DFT results

Q: What does r²SCAN give for a Zn atom (bonded to 5 O; to 4 O without the defect; 3.46 Å from the defect) at an O vacancy holding two H (charge +2; as one H on metal and a hydroxyl; the missing O was bonded to 1 In, 1 Ga and 2 Zn; nearest metals Ga at 1.8 Å, Zn at 2.1 Å, In at 2.3 Å, Zn at 2.5 Å and Zn at 3.3 Å) in a-InGaZnO₄ obtained at a quenching rate of 270 K ps⁻¹ (remark: not checked against measurements; a learned potential made the glass; without the cell's charged background, about 0.2 eV higher per unit of positive charge; with the core hole its sign may differ)?
A: The Zn 1s binding energy shift without final-state effects, relative to the Zn average in the defect-free film is -0.31 eV and the initial-state Zn 1s core-level binding energy shift relative to the same atom in the defect-free structure is -0.03 eV.